First-principles data

glassy Ga₂O₃, O atom (bonded to 3 Ga; 2.92 Å from the defect) at interstitial H (charge +1; as a hydroxyl; nearest metals Ga at 2.4 Å, Ga at 2.5 Å, Ga at 3.0 Å, Ga at 3.1 Å and Ga at 3.2 Å); LAK on r²SCAN geometries (remark: such values missed their lab check; a learned potential made the glass); ¹⁷O NMR quadrupolar coupling parameter C_Q 4.04 MHz
low-density a-InGaZnO₄ model with ρ = 5.24 g·cm⁻³, O atom (bonded to 2 Ga and 1 Zn; 2.79 Å from the defect) at an O vacancy with one H 2.5 Å away (charge -1; as H on metal; the missing O was bonded to 1 In and 2 Zn; the metals nearest to the vacant site are Zn at 1.2 Å, In at 1.9 Å, Zn at 2.8 Å, Ga at 3.1 Å and Ga at 3.4 Å); DFT (r2SCAN) (remark: such values missed their lab check; a learned potential made the glass; metals trap two of the electrons, and in HSE06 such forms are almost never as stable as charge +1; the sign means little, as η is near 1); ¹⁷O NMR quadrupolar coupling parameter C_Q 3.72 MHz; EFG tensor asymmetry 0.93
a-InGaZnO (In:Ga:Zn = 2:1:2), O atom (bonded to 2 In and 1 Ga; 3.48 Å from the defect) at an O vacancy (charge 0; the missing O was bonded to 2 In and 1 Zn; nearest metals In at 1.9 Å, Zn at 2.3 Å, Zn at 2.6 Å, In at 2.7 Å and Zn at 3.2 Å); LAK on r²SCAN geometries (remark: such values missed their lab check; a learned potential made the glass; it may ionize in a larger cell); ¹⁷O NMR quadrupolar coupling parameter C_Q 4.64 MHz
a-InGaZnO (In:Ga:Zn = 10:1:1), O atom (bonded to 3 In; 3.39 Å from the defect) at an O vacancy holding one H (charge -1; as H on metal; the missing O was bonded to 4 In; nearest metals In at 2.0 Å, In at 2.0 Å, In at 2.5 Å, In at 2.5 Å and Zn at 3.4 Å); DFT (r2SCAN) (remark: such values missed their lab check; a learned potential made the glass; it may ionize in a larger cell; metals trap two of the electrons, and in HSE06 such forms are almost never as stable as charge +1); ¹⁷O NMR quadrupolar coupling parameter C_Q 4.82 MHz; EFG tensor asymmetry 0.39
amorphous indium zinc oxide with an atomic In:Zn ratio of 1:1, O atom (bonded to 1 In and 3 Zn; 3.91 Å from the defect) at an O vacancy holding two H (charge +2; as one H on metal and a hydroxyl; the missing O was bonded to 3 In and 1 Zn; nearest metals Zn at 1.8 Å, In at 2.2 Å, In at 2.3 Å, In at 2.8 Å and In at 3.0 Å); HSE06 on r²SCAN geometries (remark: such values missed their lab check; a learned potential made the glass); ¹⁷O NMR quadrupolar coupling parameter C_Q -2.90 MHz
a-InGaZnO (In:Ga:Zn = 2:1:3), O atom (bonded to 3 In and 1 Ga; 3.41 Å from the defect) at an O vacancy (charge +2; the missing O was bonded to 2 In and 1 Zn; nearest metals Zn at 2.4 Å, Zn at 2.6 Å, In at 2.7 Å, In at 3.0 Å and In at 3.1 Å); DFT (r2SCAN) (remark: such values missed their lab check; a learned potential made the glass); ¹⁷O NMR quadrupolar coupling parameter C_Q 2.05 MHz; EFG tensor asymmetry 0.77
amorphous In-Ga oxide (In:Ga = 1:2), O atom (bonded to 1 In and 2 Ga; 3.60 Å from the defect) at an O vacancy (charge +2; the missing O was bonded to 2 In and 1 Ga; nearest metals In at 1.6 Å, Ga at 2.6 Å, In at 2.6 Å, Ga at 3.1 Å and Ga at 3.6 Å); DFT (r2SCAN) (remark: such values missed their lab check; a learned potential made the glass; includes a lasting rearrangement of the glass); ¹⁷O NMR quadrupolar coupling parameter C_Q 5.48 MHz; EFG tensor asymmetry 0.50
amorphous indium gallium oxide with an atomic In:Ga ratio of 2:1, O atom (bonded to 2 In and 1 Ga; 2.86 Å from the defect) at interstitial H (charge +1; as a hydroxyl; nearest metals Ga at 2.2 Å, Ga at 2.5 Å, In at 2.7 Å, In at 2.8 Å and Ga at 2.8 Å); DFT (r2SCAN) (remark: such values missed their lab check; a learned potential made the glass); ¹⁷O NMR quadrupolar coupling parameter C_Q 3.50 MHz; EFG tensor asymmetry 0.78
amorphous gallium zinc oxide with an atomic Ga:Zn ratio of 1:2, O atom (bonded to 2 Ga and 2 Zn; 3.33 Å from the defect) at an O vacancy (charge +2; the missing O was bonded to 2 Ga and 1 Zn; nearest metals Zn at 2.8 Å, Ga at 2.9 Å, Ga at 3.0 Å, Zn at 3.0 Å and Ga at 3.3 Å); DFT (r2SCAN) (remark: such values missed their lab check; a learned potential made the glass; includes a lasting rearrangement of the glass); ¹⁷O NMR quadrupolar coupling parameter C_Q -3.06 MHz; EFG tensor asymmetry 0.18
amorphous gallium zinc oxide with an atomic Ga:Zn ratio of 1:1, O atom (bonded to 2 Ga and 1 Zn; 1.74 Å from the defect) at interstitial H (charge -1; as a hydroxyl; nearest metals Zn at 2.4 Å, Zn at 2.5 Å, Ga at 2.6 Å, Ga at 2.7 Å and Zn at 2.7 Å); LAK on r²SCAN geometries (remark: such values missed their lab check; a learned potential made the glass; metals trap two of the electrons; includes a lasting rearrangement of the glass; the sign means little, as η is near 1); ¹⁷O NMR quadrupolar coupling parameter C_Q -4.22 MHz
amorphous gallium zinc oxide with an atomic Ga:Zn ratio of 5:1, O atom (bonded to 3 Ga at 1.88 to 1.91 Å), no defects, quench #5; DFT (r2SCAN) (remark: such values missed their lab check; a learned potential made the glass); ¹⁷O NMR quadrupolar coupling parameter C_Q 6.08 MHz; EFG tensor asymmetry 0.39
amorphous indium zinc oxide with an atomic In:Zn ratio of 1:3, O atom (bonded to 2 In and 2 Zn; 2.77 Å from the defect) at interstitial H (charge -1; as a hydroxyl; nearest metals Zn at 2.3 Å, Zn at 2.5 Å, Zn at 2.7 Å, In at 2.7 Å and In at 2.7 Å); LAK on r²SCAN geometries (remark: such values missed their lab check; a learned potential made the glass; it may ionize in a larger cell; metals trap two of the electrons, and in HSE06 such forms are almost never as stable as charge +1; the sign means little, as η is near 1); ¹⁷O NMR quadrupolar coupling parameter C_Q 2.70 MHz
amorphous indium gallium oxide with an atomic In:Ga ratio of 1:5, O atom (neighbours Ga at 1.83 Å (which has 3 O), Ga at 1.90 Å (4 O), In at 2.15 Å (5 O); 3.0 Å from the defect) at an O vacancy holding one H (charge +1; as H on metal; the missing O was bonded to 3 Ga; nearest metals Ga at 1.9 Å, Ga at 2.2 Å, Ga at 2.5 Å, Ga at 3.4 Å and Ga at 3.4 Å); LAK on r²SCAN geometries (remark: such values missed their lab check; a learned potential made the glass; includes a lasting rearrangement of the glass); ¹⁷O NMR quadrupolar coupling parameter C_Q 4.16 MHz; EFG tensor asymmetry 0.67
a-InGaZnO (In:Ga:Zn = 1:1:4), O atom (bonded to 1 Ga and 3 Zn; 3.06 Å from the defect) at interstitial H (charge -1; as H on metal; nearest metals Zn at 1.6 Å, Zn at 1.8 Å, Zn at 2.7 Å, Zn at 3.0 Å and Ga at 3.1 Å); HSE06 on r²SCAN geometries (remark: such values missed their lab check; a learned potential made the glass; usually not the lowest form at this charge); ¹⁷O NMR quadrupolar coupling parameter C_Q 3.30 MHz
a-InGaZnO (In:Ga:Zn = 2:3:1), O atom (bonded to 1 In and 2 Ga; to 2 In and 1 Ga without the defect; 3.68 Å from the defect) at interstitial H (charge +1; as a hydroxyl; nearest metals Ga at 2.4 Å, Ga at 2.5 Å, Ga at 2.9 Å, Ga at 2.9 Å and In at 3.4 Å); HSE06 on r²SCAN geometries (remark: such values missed their lab check; a learned potential made the glass); ¹⁷O NMR quadrupolar coupling parameter C_Q -4.56 MHz
amorphous In-Ga oxide (In:Ga = 1:1), O atom (bonded to 3 In and 1 Ga; 3.29 Å from the defect) at interstitial H (charge -1; as H on metal; nearest metals Ga at 1.7 Å, Ga at 2.0 Å, In at 3.1 Å, In at 3.1 Å and In at 3.3 Å); DFT (r2SCAN) (remark: such values missed their lab check; a learned potential made the glass; usually not the lowest form at this charge); ¹⁷O NMR quadrupolar coupling parameter C_Q 1.62 MHz; EFG tensor asymmetry 0.46